First-principles data

1. Ca1 Co1 Ir1 Si2 (I-4m2): r²SCAN (remark: without LO-TO splitting) top zone-centre optical mode 422 cm^-1
2. Cu1 In1 Ni2 (P4/mmm): LDA θ_D from elastic constants 397.0 K